With r²SCAN, we obtain for the 12 Ga atoms in amorphous In-Ga-Zn oxide (In:Ga:Zn = 1:1:4) (defect-free, quenched sample 6) (remark: not checked against measurements; a learned potential made the glass) an initial-state σ(ΔEB) of Ga 1s across atoms of 0.22 eV, a minimum initial-state Ga 1s binding energy shift relative to the mean of -0.41 eV and a max. initial-state Ga 1s BE shift (vs. the mean of these Ga atoms) of 0.26 eV.